Computed values

Ni2Pd2GeSi (P4/mmm)
functional: TASK
near-Fermi-level density of states (DOS, window half-width ≈ 0.4 eV): 0.446 states/eV per atom

MnRh4Au (P-1)
functional: DFT (PBEsol)
near-Fermi-level density of states (DOS, window half-width ≈ 0.4 eV): 1.298 states/eV per atom
highest zone-center phonon frequency of the computed cell: 231.0 cm-1
maximum local spin moment: 3.148 μB

HfZrTa4Mo2C6 (Pm), +0.75% biaxial strain in the (010) plane
functional: r2SCAN meta-GGA
near-Fermi-level density of states (DOS, window half-width ≈ 0.4 eV): 0.264 states/eV per atom
elastic strain energy: 2.491 meV/atom
⟨σ∥⟩ (tension positive): 4.239 GPa

HfMn2AsP (I4mm)
functional: vdW-DF3-opt1
near-Fermi-level density of states (DOS, window half-width ≈ 0.4 eV): 0.785 states/eV per atom